Computed values

Formula, Space group, Method, Remark, Ballistic conductance per area (across the (0001) plane) [×10¹⁵ S/m²], Ballistic conductance per area (across the (10-10) plane) [×10¹⁵ S/m²], Ballistic conductance per area (across the (11-20) plane) [×10¹⁵ S/m²], Ballistic conductance per area (across the (10-11) plane) [×10¹⁵ S/m²], Ballistic conductance per area (mean over all planes) [×10¹⁵ S/m²]
LuPdAl, P-62m, PBEsol, not checked against measurements; the lattice has imaginary phonons at 295 K in one or more functionals, 0.737, 0.416, 0.422, 0.723, 0.589